Relaxed structures from a DFT study of P on Se's site in MgZn3Se4 (P-43m)

They can include metastable forms and reference structures, such as a clean host or a free molecule. Learned potentials proposed many of the starting structures, and made any amorphous part.

A periodic cell (Mg12PSe47Zn36, charge +1), relaxed in r2SCAN:
96
Lattice="5.7376 11.4751 5.7376 5.7376 5.7376 -11.4751 -5.7376 11.4751 -5.7376" pbc="T T T"
P 1.145 18.061 -15.124
Se 1.148 16.304 -13.506
Se 4.209 24.417 -12.953
Se 4.244 12.943 -12.949
Mg 5.716 11.447 -11.45
Mg -0.12 17.341 -11.521
Zn 2.85 20.145 -11.461
Mg 5.705 23.005 -11.453
Zn 2.867 8.619 -11.44
Zn 3.157 14.074 -11.169
Se 4.321 9.931 -9.955
Se 1.435 12.916 -10.004
Se 7.173 12.958 -10.03
Se -1.475 15.771 -10.046
Se 4.245 15.819 -9.992
Se 1.425 18.717 -10.04
Se 7.207 18.712 -9.961
Se 4.251 21.522 -9.99
Se 7.151 24.495 -9.979
Zn 5.548 25.92 -8.746
Zn 2.891 11.417 -8.604
Zn 8.525 11.494 -8.591
Zn -0.012 14.385 -8.646
Zn 5.717 14.355 -8.617
Zn 8.61 17.237 -8.568
Zn 2.784 17.268 -8.598
Zn 5.702 20.102 -8.601
Zn 2.825 22.977 -8.612
Zn 8.507 22.971 -8.595
Zn 5.703 8.4 -8.485
Se -1.483 12.926 -7.257
Se 1.406 10.047 -7.236
Se 7.159 9.98 -7.22
Se 4.241 12.954 -7.234
Se 1.419 15.761 -7.21
Se 7.139 15.771 -7.239
Se 4.21 18.712 -7.216
Se 1.421 21.506 -7.222
Se 7.18 21.485 -7.179
Se 4.236 24.483 -7.238
Se 4.011 7.249 -7.127
Se 10.018 18.68 -7.149
Zn -2.567 14.668 -6.062
Mg 5.671 11.438 -5.763
Zn 8.447 14.285 -5.793
Zn 2.855 14.364 -5.757
Mg 5.686 17.238 -5.753
Mg 5.677 22.973 -5.785
Zn -2.922 8.648 -5.729
Zn 2.709 8.669 -5.675
Mg 0.014 11.513 -5.748
Mg -0.018 17.255 -5.719
Zn 2.815 20.118 -5.749
Mg 11.406 17.135 -5.649
Se 9.741 15.739 -4.353
Se -1.395 9.996 -4.287
Se 4.198 10.012 -4.262
Se 7.106 12.906 -4.275
Se 1.46 12.979 -4.271
Se 4.23 15.767 -4.274
Se 1.437 18.717 -4.258
Se 7.127 18.728 -4.287
Se 4.213 21.528 -4.291
Se 1.391 7.193 -4.237
Se -1.493 15.753 -4.236
Zn -2.451 11.788 -3.081
Zn 2.861 5.772 -2.912
Zn 5.697 8.629 -2.88
Zn 2.851 11.502 -2.861
Zn 5.678 14.345 -2.878
Zn 8.464 17.232 -2.86
Zn 2.859 17.265 -2.867
Zn -0.05 20.095 -2.855
Zn 5.672 20.121 -2.884
Zn 2.768 22.95 -2.908
Zn 0.02 8.627 -2.825
Zn 0.088 14.413 -2.839
Se 1.424 4.287 -1.511
Se 4.244 7.211 -1.476
Se 1.47 10.02 -1.454
Se 4.217 12.968 -1.453
Se 4.235 18.734 -1.452
Se 1.416 21.504 -1.458
Se -1.345 13.055 -1.391
Se 7.116 15.742 -1.45
Se 1.479 15.828 -1.433
Zn 2.869 8.619 0.007
Mg 0.051 11.494 0.027
Mg 5.689 11.484 -0.011
Zn 2.836 14.371 0.022
Zn 8.558 14.372 -0.018
Mg 5.663 17.225 0.008
Se 7.154 12.972 1.446
Se 4.24 10.023 1.481
Se 4.21 15.78 1.509
Zn 5.663 14.316 2.85

A periodic cell (Mg6PSe23Zn18, charge +1), relaxed in r2SCAN:
48
Lattice="-5.7376 -5.7376 5.7376 -5.7376 5.7376 5.7376 -5.7376 0 -11.4751" pbc="T T T"
Se -7.216 -1.433 -9.937
Se -7.386 1.434 -7.125
Se -10.107 4.37 -7.081
Mg -5.638 0.089 -5.842
Zn -8.741 2.897 -5.673
Mg -11.558 -5.603 -5.597
Zn -8.633 -2.805 -5.599
Se -6.993 -1.443 -4.374
Se -10.063 1.431 -4.214
P -9.812 -3.789 -3.772
Zn -11.963 -3.074 -3.068
Zn -8.486 -0.066 -3.053
Zn -2.857 0.007 -2.883
Zn -5.76 2.85 -2.908
Zn -11.48 2.888 -2.811
Se -9.796 -2.054 -2.058
Se -4.234 -1.448 -1.469
Se -7.225 1.41 -1.534
Se -9.945 4.291 -1.503
Se -13.009 1.515 -1.425
Zn -8.447 -3.014 -0.066
Zn -8.562 2.864 -0.057
Mg -5.729 0.016 -0.018
Mg -11.637 0.089 0.093
Se -9.962 -4.231 1.435
Se -7.216 -1.473 1.409
Se -9.943 1.421 1.39
Se -13.013 -1.462 1.482
Se -4.321 1.486 1.513
Se -7.207 4.26 1.465
Zn -11.359 2.862 2.833
Zn -5.774 -2.857 2.864
Zn -8.597 -0.04 2.855
Zn -2.989 -0.048 2.91
Zn -14.321 0.134 2.916
Zn -5.782 2.894 2.926
Se -10.037 -1.492 4.219
Se -7.224 -4.24 4.294
Se -4.329 -1.505 4.33
Se -12.718 1.401 4.271
Se -7.236 1.455 4.281
Zn -8.706 -2.887 5.711
Zn -8.587 2.895 5.747
Mg -11.371 -0.061 5.813
Mg -5.786 -0.008 5.76
Se -7.391 -1.4 7.174
Se -10.001 1.518 7.235
Zn -8.696 0.042 8.687

A periodic cell (Mg6PSe23Zn18, charge +3), relaxed in r2SCAN with forces of up to 0.14 eV/Å left:
48
Lattice="-5.7376 -5.7376 5.7376 -5.7376 5.7376 5.7376 -5.7376 0 -11.4751" pbc="T T T"
Se -7.283 1.504 -7.18
Zn -8.268 -2.582 -6.083
Zn -8.697 2.96 -5.76
Mg -5.87 0.092 -5.616
Se -10.02 1.552 -4.296
Se -7.276 -1.459 -4.216
Zn -11.629 2.756 -2.953
Zn -8.649 0.095 -2.91
Zn -2.848 0.1 -2.933
Zn -11.901 -2.481 -2.577
Zn -9.444 5.334 -2.553
Se -9.997 -1.472 -1.572
Se -13.031 1.348 -1.556
Se -4.198 -1.356 -1.507
Se -7.224 1.53 -1.527
Se -10.409 3.934 -1.12
Mg -5.747 0.045 -0.068
Mg -11.352 0.088 -0.092
Zn -8.663 -2.829 -0.045
Zn -8.51 2.809 0.101
Se -10.022 -4.204 1.413
Se -7.198 -1.473 1.353
Se -12.847 -1.357 1.446
Se -4.31 1.512 1.428
Se -7.206 4.338 1.438
Se -1.518 -1.424 1.515
Se -9.95 1.442 1.497
P -13.743 0.78 2.023
Zn -5.731 -2.834 2.77
Zn -8.529 -0.031 2.841
Zn -2.985 0.064 2.837
Zn -5.774 2.881 2.822
Zn -11.283 3.014 2.79
Zn -11.374 -2.853 2.954
Se -12.858 1.516 4.071
Se -7.211 -4.154 4.207
Se -4.298 -1.461 4.244
Se -9.939 -1.444 4.248
Se -7.198 1.496 4.231
Mg -6.076 5.508 5.425
Zn -8.636 -2.877 5.729
Mg -11.46 -0.044 5.657
Mg -5.721 0.062 5.701
Zn -8.6 2.897 5.669
Se -7.257 -1.397 7.124
Se -10.068 1.533 7.077
Zn -8.756 0.036 8.445
Se -10.021 -1.424 9.947

A periodic cell (Mg6PSe23Zn18, charge +2, atomic moments summing to 0.6 μB), relaxed in r2SCAN with forces of up to 0.13 eV/Å left:
48
Lattice="-5.7376 -5.7376 5.7376 -5.7376 5.7376 5.7376 -5.7376 0 -11.4751" pbc="T T T"
Se -7.215 1.467 -7.262
Se -9.98 -1.555 -7.118
Mg -5.675 0.118 -5.817
Zn -8.64 2.792 -5.783
Zn -8.503 -2.864 -5.576
Se -7.137 -1.258 -4.32
Se -10.048 1.472 -4.298
Se -12.876 -1.515 -4.228
P -9.33 -3.96 -3.579
Zn -5.702 -2.701 -3.015
Zn -2.903 0.029 -2.861
Zn -8.578 0.115 -2.901
Zn -11.557 2.759 -2.878
Zn -5.698 2.84 -2.843
Zn -11.403 -2.863 -2.745
Se -7.658 -3.994 -1.95
Se -4.287 -1.464 -1.472
Se -10.012 -1.286 -1.455
Se -13.046 1.456 -1.457
Se -7.191 1.504 -1.455
Se -10.114 4.121 -1.405
Zn -8.7 -2.689 0.041
Mg -5.732 0.017 0.001
Mg -11.559 0.079 0.019
Zn -8.603 2.797 0.051
Se -9.969 -4.217 1.439
Se -12.93 -1.565 1.404
Se -7.172 -1.47 1.472
Se -1.521 -1.511 1.512
Se -10.037 1.455 1.503
Se -4.272 1.457 1.489
Se -7.261 4.282 1.471
Zn -14.502 -0.495 2.793
Zn -5.748 2.857 2.847
Zn -5.708 -2.871 2.893
Zn -8.585 -0.001 2.872
Zn -2.924 -0.045 2.908
Se -7.239 -4.221 4.273
Se -9.996 -1.467 4.259
Se -7.206 1.472 4.26
Mg -6.03 5.463 5.488
Mg -5.751 -0.031 5.716
Zn -8.633 2.842 5.711
Zn -8.612 -2.854 5.807
Mg -11.452 -0.113 5.775
Se -10.057 1.459 7.16
Zn -8.622 -0.018 8.555
Se -9.989 -1.478 9.983

A periodic cell (Mg6PSe23Zn18, charge +2, atomic moments summing to 0.6 μB), relaxed in r2SCAN with forces of up to 0.18 eV/Å left:
48
Lattice="-5.7376 -5.7376 5.7376 -5.7376 5.7376 5.7376 -5.7376 0 -11.4751" pbc="T T T"
Se -7.256 -1.476 -9.907
Se -10.062 -1.543 -7.102
Se -7.402 1.418 -7.099
Mg -5.637 0.099 -5.843
Zn -8.759 2.887 -5.667
Zn -8.535 -2.792 -5.597
Se -6.974 -1.413 -4.352
Se -10.064 1.418 -4.212
P -9.798 -3.629 -3.674
Zn -12.001 -3.049 -2.98
Zn -8.445 -0.008 -3.049
Zn -2.863 0.01 -2.894
Zn -5.739 2.854 -2.89
Zn -11.484 2.855 -2.831
Se -9.788 -1.979 -2.039
Se -4.215 -1.45 -1.468
Se -7.213 1.44 -1.522
Se -9.973 4.303 -1.534
Se -13.009 1.496 -1.434
Mg -0.242 -0.092 -0.059
Zn -8.558 2.889 -0.06
Zn -8.421 -3 0.009
Mg -5.726 0.006 -0.03
Mg -11.636 0.124 0.119
Se -9.966 -4.216 1.423
Se -7.198 -1.464 1.433
Se -9.931 1.434 1.386
Se -12.997 -1.472 1.461
Se -4.319 1.462 1.512
Se -7.216 4.274 1.454
Zn -11.315 2.899 2.812
Zn -5.762 -2.864 2.876
Zn -3.002 -0.059 2.927
Zn -8.587 -0.019 2.863
Zn -5.79 2.878 2.885
Zn -14.24 0.031 2.954
Se -10.023 -1.484 4.211
Se -12.745 1.46 4.231
Se -7.255 -4.218 4.278
Se -7.226 1.461 4.278
Se -4.339 4.315 4.334
Zn -8.725 -2.879 5.727
Zn -8.602 2.862 5.748
Mg -11.399 -0.062 5.77
Mg -5.798 -0.016 5.767
Se -7.385 -1.421 7.192
Se -10.032 1.506 7.218
Zn -8.716 0.046 8.656

A periodic cell (Mg6PSe23Zn18, charge +3), relaxed in HSE06 with forces of up to 0.12 eV/Å left:
48
Lattice="-5.7376 -5.7376 5.7376 -5.7376 5.7376 5.7376 -5.7376 0 -11.4751" pbc="T T T"
Se -7.077 -0.96 -9.761
Se -7.495 1.484 -6.893
Zn -8.342 -2.527 -6.074
Mg -11.521 -0.017 -5.643
Mg -5.84 0.129 -5.605
Zn -8.782 2.986 -5.54
Se -12.878 -1.597 -4.23
Se -7.24 -1.485 -4.244
Se -10.119 1.499 -4.178
P -11.007 -5.297 -3.598
Zn -14.242 -0.052 -2.936
Zn -8.725 -0.053 -2.853
Zn -2.825 0.028 -2.876
Zn -11.579 2.881 -2.9
Zn -11.733 -3.143 -2.692
Se -10.22 4.858 -1.898
Se -10.075 -1.647 -1.577
Se -4.266 -1.419 -1.531
Se -7.23 1.448 -1.549
Se -12.919 1.461 -1.461
Se -7.047 -4.163 -1.379
Mg -11.374 -0.054 -0.102
Mg -5.755 -0.013 -0.056
Zn -8.651 -2.85 -0.002
Zn -8.234 2.534 0.315
Se -12.824 -1.482 1.42
Se -7.213 -1.458 1.397
Se -10.005 1.413 1.445
Se -4.332 1.485 1.396
Se -7.16 4.338 1.44
Se -9.966 -4.273 1.482
Zn -5.781 -2.856 2.779
Zn -11.413 2.885 2.8
Zn -5.719 2.889 2.811
Zn -11.388 -2.884 2.883
Zn -8.574 -0.062 2.864
Zn -3.123 0.21 3.052
Zn -13.71 -0.198 3.152
Se -7.19 -4.22 4.239
Se -7.126 1.428 4.223
Se -9.987 -1.456 4.286
Se -4.397 -1.463 4.278
Zn -8.839 2.604 5.371
Zn -8.603 -2.86 5.746
Mg -11.335 0.042 5.795
Se -9.879 1.538 7.243
Se -9.927 -1.508 9.912
Mg -11.43 -0.066 11.152

A periodic cell (Mg6PSe23Zn18, charge +2, net moment 1 μB), relaxed in HSE06 with forces of up to 0.10 eV/Å left:
48
Lattice="-5.7376 -5.7376 5.7376 -5.7376 5.7376 5.7376 -5.7376 0 -11.4751" pbc="T T T"
Se -6.546 -0.817 -9.574
Zn -8.637 0.244 -8.492
Se -7.279 1.51 -6.95
Zn -8.304 -2.537 -6.123
Mg -11.441 -0.015 -5.708
Mg -5.765 -0.018 -5.588
Zn -8.639 2.965 -5.57
Se -7.305 -1.524 -4.227
Se -10.038 1.48 -4.237
P -10.69 -4.944 -3.664
Zn -2.873 -0.005 -2.943
Zn -11.656 -2.927 -2.787
Zn -8.683 -0.005 -2.818
Zn -5.755 2.865 -2.829
Zn -11.259 2.844 -2.681
Se -4.321 -1.46 -1.559
Se -7.289 -4.291 -1.49
Se -15.645 -1.48 -1.517
Se -10.098 -1.52 -1.507
Se -12.924 1.447 -1.537
Se -7.205 1.418 -1.468
Se -9.962 4.195 -1.17
Zn -8.667 -2.879 -0.037
Mg -11.493 -0.029 0.012
Mg -5.733 -0.021 -0.015
Zn -8.507 2.739 0.13
Se -7.238 -1.467 1.383
Se -4.254 1.469 1.416
Se -10.028 -4.241 1.493
Se -10.017 1.392 1.495
Se -7.16 4.255 1.499
Se -12.95 -1.413 1.553
Zn -5.77 -2.836 2.73
Zn -11.528 2.776 2.825
Zn -5.683 2.872 2.838
Zn -8.607 -0.083 2.852
Zn -14.42 -0.15 3.004
Se -7.248 -4.183 4.165
Se -4.295 -1.42 4.155
Se -7.121 1.4 4.214
Se -10.035 -1.451 4.288
Zn -8.914 2.52 5.297
Zn -8.629 -2.833 5.709
Mg -11.541 -0.004 5.71
Se -7.175 -1.508 7.163
Se -9.997 1.469 7.154
Zn -8.566 -0.023 8.49
Mg -11.471 0.041 11.08

A periodic cell (Mg6PSe23Zn18, charge +1), relaxed in HSE06:
48
Lattice="-5.7376 -5.7376 5.7376 -5.7376 5.7376 5.7376 -5.7376 0 -11.4751" pbc="T T T"
Se -6.535 -0.794 -9.663
Zn -8.534 0.192 -8.512
Se -7.302 1.528 -6.929
Zn -8.384 -2.616 -6.072
Mg -11.435 -0.025 -5.69
Mg -5.793 -0.021 -5.618
Zn -8.665 2.975 -5.558
Se -12.868 -1.546 -4.285
Se -7.331 -1.533 -4.226
Se -10.071 1.5 -4.206
P -10.59 -4.849 -3.9
Zn -2.876 -0.014 -2.954
Zn -11.564 -3.045 -2.767
Zn -8.709 -0.002 -2.813
Zn -5.777 2.881 -2.841
Zn -11.33 2.946 -2.708
Se -4.324 -1.468 -1.559
Se -7.285 -4.3 -1.455
Se -15.656 -1.499 -1.545
Se -10.109 -1.508 -1.476
Se -12.931 1.449 -1.536
Se -7.209 1.413 -1.464
Se -9.967 4.192 -1.161
Zn -8.676 -2.876 -0.026
Mg -11.532 -0.038 0.03
Mg -5.721 -0.015 -0.014
Zn -8.538 2.723 0.124
Se -7.237 -1.456 1.388
Se -4.224 1.438 1.425
Se -10.051 -4.252 1.49
Se -10.036 1.378 1.515
Se -7.167 4.229 1.493
Se -12.994 -1.39 1.593
Zn -5.772 -2.83 2.744
Zn -11.557 2.772 2.842
Zn -5.668 2.849 2.826
Zn -8.617 -0.089 2.872
Zn -14.53 -0.066 3.008
Se -7.256 -4.202 4.139
Se -4.288 -1.416 4.155
Se -7.121 1.391 4.219
Se -10.033 -1.472 4.306
Zn -8.891 2.537 5.318
Zn -8.592 -2.853 5.724
Mg -11.533 -0.013 5.728
Se -9.984 1.467 7.165
Zn -8.541 -0.062 8.489
Mg -11.293 0.207 11.071

A periodic cell (Mg6PSe23Zn18, charge -1), relaxed in HSE06:
48
Lattice="-5.7376 -5.7376 5.7376 -5.7376 5.7376 5.7376 -5.7376 0 -11.4751" pbc="T T T"
Zn -8.595 -0.006 -8.592
Se -10.002 -1.462 -7.199
Se -7.207 1.486 -7.21
Mg -5.756 -0.003 -5.76
Mg -11.436 -5.692 -5.691
Zn -8.604 2.871 -5.736
Zn -8.716 -2.964 -5.628
P -10.034 -4.283 -4.284
Se -12.944 -1.465 -4.257
Se -7.211 -1.455 -4.281
Se -10.02 1.467 -4.269
Zn -11.381 -2.966 -2.968
Zn -5.772 -2.858 -2.866
Zn -14.336 -0.003 -2.852
Zn -8.619 -0.021 -2.866
Zn -2.875 0.004 -2.877
Zn -11.488 2.873 -2.855
Zn -5.752 2.87 -2.884
Se -7.21 -4.278 -1.463
Se -10.035 -1.458 -1.461
Se -4.276 -1.466 -1.467
Se -12.958 1.485 -1.457
Se -7.208 1.464 -1.464
Se -10.005 4.276 -1.469
Zn -8.615 -2.859 -0.026
Mg -11.508 -0.001 -0.004
Mg -5.743 -0.001 0.001
Zn -8.63 2.869 -0.011
Se -10.018 -4.271 1.452
Se -12.958 -1.46 1.482
Se -7.21 -1.465 1.468
Se -10.03 1.469 1.469
Se -4.271 1.462 1.461
Se -7.211 4.263 1.464
Zn -14.456 0.102 2.768
Zn -5.736 -2.857 2.887
Zn -8.622 -0.002 2.864
Zn -5.735 2.864 2.871
Se -7.212 -4.277 4.264
Se -10.016 -1.471 4.272
Se -7.21 1.46 4.272
Se -4.29 4.267 4.271
Zn -8.59 -2.863 5.744
Mg -11.487 0.003 5.734
Mg -5.741 -0.016 5.742
Zn -8.613 2.865 5.746
Se -10.021 1.461 7.209
Se -7.212 4.266 7.193

A periodic cell (Mg6PSe23Zn18, net moment 1 μB), relaxed in HSE06:
48
Lattice="-5.7376 -5.7376 5.7376 -5.7376 5.7376 5.7376 -5.7376 0 -11.4751" pbc="T T T"
Se -7.182 -1.432 -10.002
Zn -8.617 0.003 -8.593
Se -7.227 1.466 -7.185
Zn -8.681 -2.956 -5.757
Mg -11.476 -5.688 -5.733
Mg -5.765 -0.025 -5.736
Zn -8.608 2.874 -5.717
Se -7.245 -1.508 -4.284
Se -10.02 1.46 -4.272
P -9.914 -4.181 -4.168
Zn -11.498 -2.954 -2.932
Zn -5.752 -2.874 -2.872
Zn -8.619 -0.022 -2.874
Zn -2.877 0 -2.871
Zn -11.46 2.876 -2.862
Zn -5.749 2.858 -2.874
Se -7.218 -4.28 -1.473
Se -10.038 -1.501 -1.498
Se -4.283 -1.461 -1.466
Se -12.933 1.465 -1.486
Se -7.217 1.451 -1.47
Se -10.004 4.272 -1.453
Se -15.745 -1.43 -1.437
Zn -8.622 -2.875 -0.017
Mg -11.489 -0.018 -0.015
Mg -5.746 0.007 0.005
Zn -8.61 2.861 0.002
Se -10.024 -4.282 1.458
Se -12.94 -1.467 1.474
Se -7.226 -1.463 1.451
Se -10.024 1.456 1.456
Se -4.281 1.476 1.475
Se -7.204 4.278 1.468
Zn -5.745 -2.854 2.847
Zn -14.398 0.02 2.823
Zn -8.618 0.003 2.867
Zn -5.742 2.887 2.885
Se -7.207 -4.25 4.272
Se -10.026 -1.465 4.263
Se -4.284 -1.469 4.26
Se -7.205 1.472 4.275
Zn -8.627 -2.855 5.739
Mg -11.48 0.006 5.733
Mg -5.747 -0.011 5.738
Zn -8.597 2.889 5.735
Se -7.22 -1.47 7.203
Se -10.011 1.478 7.195
Zn -8.601 0.006 8.597

A periodic cell (Mg6PSe23Zn18, charge +5), relaxed in HSE06 with forces of up to 0.12 eV/Å left:
48
Lattice="-5.7376 -5.7376 5.7376 -5.7376 5.7376 5.7376 -5.7376 0 -11.4751" pbc="T T T"
Se -7.186 1.397 -7.219
Zn -8.38 -2.362 -5.984
Zn -8.629 2.562 -5.727
Mg -5.771 0.054 -5.616
Se -7.195 -1.448 -4.175
Se -10.043 1.41 -4.202
Zn -11.148 3.242 -3.188
Zn -2.958 0.113 -2.86
Zn -8.569 0.031 -2.804
Zn -11.794 -2.522 -2.526
Zn -5.405 2.627 -2.489
Se -9.967 -1.464 -1.453
Se -7.201 -4.156 -1.419
Se -4.279 -1.385 -1.437
Se -7.236 1.538 -1.426
Se -15.561 -1.323 -1.295
Se -10.088 4.264 -1.321
Se -13.226 1.271 -1.207
Mg -5.77 0.017 0.022
Zn -8.581 -2.797 0.096
Mg -11.269 0.036 0.06
Zn -8.605 2.871 0.104
P -14.684 0.19 0.19
Se -13.241 -1.218 1.285
Se -10.04 -4.191 1.452
Se -7.201 -1.403 1.516
Se -4.308 1.533 1.471
Se -7.265 4.394 1.493
Se -1.586 -1.509 1.57
Se -9.971 1.494 1.55
Zn -6.121 2.602 2.557
Zn -5.815 -2.852 2.886
Zn -8.582 0.015 2.916
Zn -2.978 0.076 2.858
Zn -11.396 2.89 2.909
Zn -14.086 -0.235 3.404
Se -4.364 -1.388 4.237
Se -7.255 -4.21 4.295
Se -9.997 -1.361 4.355
Se -7.244 1.54 4.362
Mg -6.455 5.122 5.167
Mg -5.766 0.056 5.731
Zn -8.649 -2.842 5.755
Mg -11.516 0.056 5.763
Zn -8.754 2.869 5.764
Se -7.193 -1.453 7.161
Se -10.115 1.522 7.22
Zn -8.659 0.03 8.309

A periodic cell (Mg6PSe23Zn18, charge +4, net moment 1 μB), relaxed in HSE06 with forces of up to 0.11 eV/Å left:
48
Lattice="-5.7376 -5.7376 5.7376 -5.7376 5.7376 5.7376 -5.7376 0 -11.4751" pbc="T T T"
Se -7.114 -1.236 -9.743
P -5.423 0.143 -9.151
Se -7.347 1.486 -7.053
Zn -8.311 -2.523 -6.073
Mg -11.503 0.007 -5.702
Mg -5.791 0.112 -5.612
Zn -8.707 2.965 -5.617
Se -7.207 -1.471 -4.257
Se -10.015 1.449 -4.267
Zn -8.63 -0.007 -2.868
Zn -2.838 0.051 -2.893
Zn -11.518 2.619 -2.868
Zn -11.847 -2.622 -2.553
Se -10.19 4.616 -1.822
Se -15.686 -1.464 -1.508
Se -9.979 -1.546 -1.528
Se -4.254 -1.397 -1.523
Se -7.203 1.492 -1.534
Se -7.09 -4.167 -1.421
Se -12.947 1.389 -1.404
Mg -5.758 -0.006 -0.057
Zn -8.611 -2.867 0.028
Mg -11.33 -0.018 -0.025
Zn -8.209 2.57 0.337
Se -12.816 -1.498 1.401
Se -7.203 -1.44 1.405
Se -4.327 1.494 1.385
Se -9.97 -4.257 1.47
Se -9.974 1.459 1.473
Se -7.133 4.364 1.467
Zn -5.77 -2.828 2.778
Zn -11.401 2.904 2.817
Zn -5.691 2.905 2.817
Zn -11.37 -2.866 2.889
Zn -8.564 -0.046 2.862
Zn -3.138 0.208 3.002
Zn -13.734 -0.23 3.137
Se -7.213 -4.181 4.229
Se -7.115 1.454 4.206
Se -4.358 -1.455 4.267
Se -9.991 -1.422 4.279
Zn -8.85 2.594 5.348
Mg -5.994 5.501 5.353
Zn -8.644 -2.855 5.715
Mg -11.366 0.062 5.774
Se -7.232 -1.471 7.175
Se -9.921 1.568 7.219
Zn -8.6 0.017 8.546

A periodic cell (Mg6PSe23Zn18, charge +5), relaxed in DD-RSH-CAM with forces of up to 0.16 eV/Å left:
48
Lattice="-5.7376 -5.7376 5.7376 -5.7376 5.7376 5.7376 -5.7376 0 -11.4751" pbc="T T T"
Se -7.172 1.382 -7.222
Zn -8.383 -2.367 -5.98
Zn -8.624 2.548 -5.725
Mg -5.772 0.053 -5.613
Se -7.185 -1.443 -4.174
Se -10.056 1.396 -4.2
Zn -11.163 3.227 -3.178
Zn -2.964 0.128 -2.871
Zn -8.568 0.032 -2.801
Zn -11.771 -2.546 -2.545
Zn -5.419 2.638 -2.498
Se -7.188 -4.157 -1.413
Se -9.97 -1.455 -1.444
Se -4.271 -1.372 -1.433
Se -7.237 1.534 -1.413
Se -15.562 -1.324 -1.291
Se -10.104 4.265 -1.314
Se -13.222 1.259 -1.207
Mg -5.769 0.013 0.019
Zn -8.576 -2.794 0.093
Mg -11.271 0.036 0.063
Zn -8.608 2.877 0.109
P -14.673 0.185 0.184
Se -13.242 -1.22 1.275
Se -10.056 -4.181 1.436
Se -7.197 -1.39 1.512
Se -9.976 1.488 1.548
Se -4.308 1.523 1.454
Se -7.257 4.405 1.497
Se -1.588 -1.505 1.561
Zn -6.112 2.602 2.553
Zn -5.82 -2.849 2.888
Zn -8.577 0.024 2.925
Zn -2.982 0.075 2.855
Zn -11.39 2.895 2.913
Zn -14.094 -0.231 3.403
Se -4.374 -1.385 4.245
Se -7.247 -4.221 4.303
Se -10.009 -1.349 4.356
Se -7.232 1.553 4.375
Mg -6.452 5.124 5.172
Mg -5.768 0.056 5.73
Zn -8.648 -2.838 5.75
Mg -11.518 0.057 5.764
Zn -8.766 2.864 5.772
Se -7.178 -1.456 7.152
Se -10.131 1.513 7.223
Zn -8.652 0.031 8.303

A periodic cell (Mg6PSe23Zn18, charge +4, net moment 1 μB), relaxed in DD-RSH-CAM with forces of up to 0.16 eV/Å left:
48
Lattice="-5.7376 -5.7376 5.7376 -5.7376 5.7376 5.7376 -5.7376 0 -11.4751" pbc="T T T"
Se -7.116 -1.239 -9.753
P -5.425 0.132 -9.153
Se -7.338 1.47 -7.055
Zn -8.329 -2.542 -6.053
Mg -11.504 0.004 -5.704
Mg -5.789 0.112 -5.609
Zn -8.703 2.959 -5.617
Se -7.198 -1.465 -4.259
Se -10.023 1.439 -4.276
Zn -8.628 -0.005 -2.871
Zn -2.837 0.059 -2.892
Zn -11.518 2.614 -2.861
Zn -11.834 -2.633 -2.564
Se -10.205 4.622 -1.818
Se -15.688 -1.46 -1.502
Se -9.98 -1.537 -1.523
Se -4.252 -1.386 -1.513
Se -7.196 1.486 -1.537
Se -7.077 -4.167 -1.406
Se -12.947 1.377 -1.389
Mg -5.761 -0.007 -0.063
Zn -8.61 -2.865 0.026
Mg -11.325 -0.018 -0.024
Zn -8.217 2.578 0.326
Se -12.81 -1.49 1.39
Se -7.199 -1.431 1.398
Se -4.335 1.486 1.371
Se -9.974 -4.261 1.462
Se -9.982 1.459 1.467
Se -7.134 4.375 1.458
Zn -5.773 -2.827 2.778
Zn -11.4 2.909 2.821
Zn -5.689 2.908 2.811
Zn -11.37 -2.865 2.884
Zn -8.563 -0.04 2.862
Zn -3.148 0.206 3.001
Zn -13.735 -0.228 3.139
Se -7.204 -4.185 4.241
Se -7.104 1.455 4.213
Se -4.369 -1.46 4.279
Se -10.002 -1.411 4.283
Zn -8.844 2.6 5.356
Mg -5.992 5.501 5.353
Zn -8.647 -2.853 5.713
Mg -11.365 0.064 5.779
Se -7.224 -1.47 7.167
Se -9.927 1.562 7.22
Zn -8.597 0.018 8.546

A periodic cell (Mg6PSe23Zn18, charge +3), relaxed in DD-RSH-CAM with forces of up to 0.14 eV/Å left:
48
Lattice="-5.7376 -5.7376 5.7376 -5.7376 5.7376 5.7376 -5.7376 0 -11.4751" pbc="T T T"
Se -7.082 -0.961 -9.778
Se -7.492 1.475 -6.886
Zn -8.359 -2.544 -6.054
Mg -11.521 -0.018 -5.646
Mg -5.837 0.129 -5.606
Zn -8.783 2.988 -5.536
Se -12.869 -1.592 -4.24
Se -7.23 -1.478 -4.246
Se -10.128 1.489 -4.184
P -11.009 -5.322 -3.598
Zn -8.723 -0.05 -2.857
Zn -14.233 -0.049 -2.935
Zn -2.821 0.034 -2.873
Zn -11.583 2.876 -2.896
Zn -11.734 -3.137 -2.69
Se -10.227 4.856 -1.894
Se -10.079 -1.64 -1.577
Se -7.222 1.44 -1.554
Se -4.265 -1.411 -1.523
Se -7.033 -4.162 -1.362
Se -12.918 1.453 -1.446
Mg -11.372 -0.054 -0.105
Mg -5.757 -0.015 -0.062
Zn -8.651 -2.848 -0.004
Zn -8.245 2.542 0.301
Se -12.815 -1.473 1.409
Se -7.209 -1.449 1.389
Se -10.013 1.41 1.436
Se -4.343 1.479 1.382
Se -7.161 4.348 1.427
Se -9.968 -4.281 1.475
Zn -5.782 -2.855 2.776
Zn -11.411 2.887 2.802
Zn -5.723 2.891 2.806
Zn -11.388 -2.885 2.878
Zn -8.575 -0.057 2.864
Zn -3.133 0.21 3.05
Zn -13.708 -0.195 3.154
Se -7.118 1.427 4.232
Se -7.177 -4.224 4.251
Se -4.408 -1.466 4.288
Se -9.998 -1.446 4.291
Zn -8.827 2.617 5.386
Zn -8.605 -2.859 5.743
Mg -11.332 0.045 5.802
Se -9.881 1.532 7.247
Se -9.926 -1.507 9.91
Mg -11.425 -0.073 11.151
